Calculated properties

the third intermediate in the aqueous cleavage of the Si-N bond of Si(NH2)3-NH2 (a cluster model of silicon nitride) by HF with H3PO4, 3 further explicit waters, etchant at 1 mol/L, its parts already together, associative path; at this point: adduct; ωB97M-V/SMD//B3LYP-D4; Si–N(leaving group) Wiberg bond index: 0.44; IAO charge on the central Si atom: 1.78 e; net atomic charge of the leaving N from IAO population analysis: -0.76 e
first Si-N cleavage intermediate (silicon nitride cluster model Si(OH)3-NH2, etching species NH2O⁻, aqueous), 3 further explicit waters, etchant at 1 mol/L, associative path; at this point: adduct; ωB97M-V/SMD//B3LYP-D4; Si–N(leaving group) Wiberg bond index: 0.70; IAO charge on the central Si atom: 1.82 e; net atomic charge of the leaving N from IAO population analysis: -1.01 e
the third transition state in the aqueous cleavage of the Si-N bond of Si(NHSiH3)3-NH2 (a cluster model of silicon nitride) by F⁻, 3 further explicit waters, etchant at 1 mol/L, associative path; at this point: Si-N breaks; ωB97M-V/SMD//B3LYP-D4; Si–N(leaving group) Wiberg bond index: 0.12; IAO charge on the central Si atom: 1.80 e; net atomic charge of the leaving N from IAO population analysis: -0.84 e
the third transition state in the aqueous cleavage of the Si-N bond of Si(NH2)3-NHSi(OH)3 (a cluster model of silicon nitride) by HF2⁻, 3 further explicit waters, etchant at 1 mol/L, associative path; at this point: H transfer; ωB97M-V/SMD//B3LYP-D4; Si–N(leaving group) Wiberg bond index: 0.38; IAO charge on the central Si atom: 1.78 e; net atomic charge of the leaving N from IAO population analysis: -0.98 e
transition state 3 for aqueous-phase rupture of the Si–N bond by HF in a Si(NH2)2F-NHSiH3 cluster representing silicon nitride, 1 further explicit water, etchant at 1 mol/L, associative path; at this point: Si-N breaks; ωB97M-V/SMD//B3LYP-D4; Si–N(leaving group) Wiberg bond index: 0.05; IAO charge on the central Si atom: 1.96 e; net atomic charge of the leaving N from IAO population analysis: -1.03 e
first transition state in the aqueous cleavage of the Si-N bond of Si(OSi(OH)3)(OH)2-NHSiH3 (a cluster model of nitride with silica on it) by HF with H3O⁺, 3 further explicit waters, etchant at 1 mol/L, its parts already together, associative path; at this point: Si-F forms; ωB97M-V/SMD//B3LYP-D4; Si–N(leaving group) Wiberg bond index: 0.51; IAO charge on the central Si atom: 1.91 e; net atomic charge of the leaving N from IAO population analysis: -0.94 e; Wiberg bond index of the forming Si–F bond: 0.17
first intermediate in the aqueous cleavage of the Si-N bond of Si(NH2)3-N(SiH3)2 (a cluster model of silicon nitride) by acetic acid, 3 further explicit waters, etchant at 1 mol/L, associative path; at this point: adduct; ωB97M-V/SMD//B3LYP-D4; Si–N(leaving group) Wiberg bond index: 0.66; IAO charge on the central Si atom: 1.70 e; net atomic charge of the leaving N from IAO population analysis: -1.34 e; Si-O Wiberg bond order (new bond): 0.46
first transition state in the aqueous cleavage of the Si-N bond of Si(OSiH3)(NH2)2-NHSiH3 (a cluster model of silicon oxynitride) by H3PO4, 3 further explicit waters, etchant at 1 mol/L, associative path; at this point: Si-O forms; ωB97M-V/SMD//B3LYP-D4; Si–N(leaving group) Wiberg bond index: 0.83; IAO charge on the central Si atom: 1.80 e; net atomic charge of the leaving N from IAO population analysis: -1.17 e; Wiberg bond index of the forming Si–O bond: 0.15
third transition state of H3PO4-aided water attack on the silicon nitride model cluster Si(OH)2F-NHSiH3 in aqueous solution (Si–N cleavage pathway), 3 further explicit waters, etchant at 1 mol/L, associative path; at this point: H transfer; ωB97M-V/SMD//B3LYP-D4; Si–N(leaving group) Wiberg bond index: 0.52; IAO charge on the central Si atom: 1.90 e; net atomic charge of the leaving N from IAO population analysis: -0.97 e
fourth transition state in the aqueous cleavage of the Si-N bond of Si(NH2)3-N(SiH3)2 (a cluster model of silicon nitride) by water (helped by NH3), 3 further explicit waters, etchant at 1 mol/L, associative path; at this point: H transfer; ωB97M-V/SMD//B3LYP-D4; Si–N(leaving group) Wiberg bond index: 0.45; IAO charge on the central Si atom: 1.69 e; net atomic charge of the leaving N from IAO population analysis: -1.21 e
second transition state in the aqueous cleavage of the Si-N bond of Si(NH2)2(OH)-NHSiH3 (a cluster model of silicon nitride) by HF with HCl, 3 further explicit waters, etchant at 1 mol/L, its parts already together, associative path; at this point: Si-O forms; ωB97M-V/SMD//B3LYP-D4 (remark: the vibrations don't confirm a saddle); Si–N(leaving group) Wiberg bond index: 0.74; IAO charge on the central Si atom: 1.84 e; net atomic charge of the leaving N from IAO population analysis: -1.21 e; Wiberg bond index of the forming Si–O bond: 0.10
the first transition state in the aqueous cleavage of the Si-N bond of Si(NH2)3-NHSiH3 (a cluster model of silicon nitride) by H3PO4, 3 further explicit waters, etchant at 1 mol/L, associative path; at this point: Si-O forms; ωB97M-V/SMD//B3LYP-D4; Si–N(leaving group) Wiberg bond index: 0.82; IAO charge on the central Si atom: 1.74 e; net atomic charge of the leaving N from IAO population analysis: -1.17 e; Wiberg bond index of the forming Si–O bond: 0.19
the second intermediate in the aqueous cleavage of the Si-N bond of Si(SiH3)(NH2)2-NHSiH3 (a cluster model of silicon-rich nitride) by H3PO4, 3 further explicit waters, etchant at 1 mol/L, associative path; at this point: adduct; ωB97M-V/SMD//B3LYP-D4; Si–N(leaving group) Wiberg bond index: 0.78; IAO charge on the central Si atom: 1.37 e; net atomic charge of the leaving N from IAO population analysis: -1.17 e; Si-O Wiberg bond order (new bond): 0.46
fourth transition state in the aqueous cleavage of the Si-N bond of Si(NH2)2F-NHSiH3 (a cluster model of silicon nitride) by water (helped by acetic acid), 3 further explicit waters, etchant at 1 mol/L, associative path; at this point: Si-N breaks; ωB97M-V/SMD//B3LYP-D4; Si–N(leaving group) Wiberg bond index: 0.19; IAO charge on the central Si atom: 1.88 e; net atomic charge of the leaving N from IAO population analysis: -0.98 e
the third intermediate in the aqueous cleavage of the Si-N bond of Si(NH2)2F-NHSiH3 (a cluster model of silicon nitride) by acid hydrolysis with H3O⁺, 2 further explicit waters, etchant at 1 mol/L, associative path; at this point: adduct; ωB97M-V/SMD//B3LYP-D4; Si–N(leaving group) Wiberg bond index: 0.69; IAO charge on the central Si atom: 1.82 e; net atomic charge of the leaving N from IAO population analysis: -1.20 e
first intermediate in the aqueous cleavage of the Si-N bond of Si(NH2)2(OH)-NHSiH3 (a cluster model of silicon nitride) by HF with HCl, 3 further explicit waters, etchant at 1 mol/L, its parts already together, associative path; at this point: adduct; ωB97M-V/SMD//B3LYP-D4; Si–N(leaving group) Wiberg bond index: 0.82; IAO charge on the central Si atom: 1.85 e; net atomic charge of the leaving N from IAO population analysis: -1.18 e; Si-F Wiberg bond order (new bond): 0.50
second intermediate in the aqueous cleavage of the Si-N bond of Si(NH2)2F-NHSiH3 (a cluster model of silicon nitride) by OH⁻ with N(CH3)4⁺, 3 further explicit waters, etchant at 1 mol/L, its parts already together, associative path; at this point: adduct; ωB97M-V/SMD//B3LYP-D4; Si–N(leaving group) Wiberg bond index: 0.41; IAO charge on the central Si atom: 1.80 e; net atomic charge of the leaving N from IAO population analysis: -0.96 e; Si-O Wiberg bond order (new bond): 0.67
second transition state of the Si-N bond-breaking wet-etch reaction of Si(NH2)3-NHSi(NH2)3 (SiN_x cluster model) with aqueous HF2⁻, 3 further explicit waters, etchant at 1 mol/L, associative path; at this point: H transfer; ωB97M-V/SMD//B3LYP-D4; Si–N(leaving group) Wiberg bond index: 0.57; IAO charge on the central Si atom: 1.77 e; net atomic charge of the leaving N from IAO population analysis: -1.05 e
third intermediate in the aqueous cleavage of the Si-N bond of Si(NH2)2-NH in the ring Si(NH2)2NH(SiH2NH)2 (a cluster model of silicon nitride) by acid hydrolysis with H3O⁺, 3 further explicit waters, etchant at 1 mol/L, associative path; at this point: adduct; ωB97M-V/SMD//B3LYP-D4; Si–N(leaving group) Wiberg bond index: 0.71; IAO charge on the central Si atom: 1.75 e; net atomic charge of the leaving N from IAO population analysis: -1.18 e; Si-O Wiberg bond order (new bond): 0.79
fourth transition state in the aqueous cleavage of the Si-N bond of SiH2(NH2)-NHSiH3 (a cluster model of hydrogen-rich nitride or polysilazane) by HF with H3O⁺, 3 further explicit waters, etchant at 1 mol/L, its parts already together, associative path; at this point: H transfer; ωB97M-V/SMD//B3LYP-D4; Si–N(leaving group) Wiberg bond index: 0.39; IAO charge on the central Si atom: 1.32 e; net atomic charge of the leaving N from IAO population analysis: -0.94 e
Si(OSiH3)(NH2)2-NHSiH3 dissolved in water, starting species, no attack yet on the dash-marked bond; ωB97M-V/SMD//B3LYP-D4; Si–N(leaving group) Wiberg bond index: 0.75; IAO charge on the central Si atom: 1.80 e; net atomic charge of the leaving N from IAO population analysis: -1.20 e; E_HOMO: -9.398 eV; ε_LUMO (orbital may be diffuse): 0.854 eV
the second transition state in the aqueous cleavage of the Si-N bond of Si(NH2)2F-NH2 (a cluster model of silicon nitride) by H3PO4, 3 further explicit waters, etchant at 1 mol/L, associative path; at this point: H transfer; ωB97M-V/SMD//B3LYP-D4; Si–N(leaving group) Wiberg bond index: 0.44; IAO charge on the central Si atom: 1.82 e; net atomic charge of the leaving N from IAO population analysis: -0.78 e
third intermediate in the aqueous cleavage of the Si-N bond of Si(NHSiH3)F2-NHSiH3 (a cluster model of silicon nitride) by HF2⁻, 3 further explicit waters, etchant at 1 mol/L, associative path; at this point: adduct; ωB97M-V/SMD//B3LYP-D4; Si–N(leaving group) Wiberg bond index: 0.62; IAO charge on the central Si atom: 1.92 e; net atomic charge of the leaving N from IAO population analysis: -1.19 e
the first transition state in the aqueous cleavage of the Si-N bond of Si(OH)3-NHSiH3 (a cluster model of silicon nitride) by water (helped by NH3), 3 further explicit waters, etchant at 1 mol/L, associative path; at this point: Si-O forms; ωB97M-V/SMD//B3LYP-D4; Si–N(leaving group) Wiberg bond index: 0.77; IAO charge on the central Si atom: 1.85 e; net atomic charge of the leaving N from IAO population analysis: -1.19 e; Wiberg bond index of the forming Si–O bond: 0.21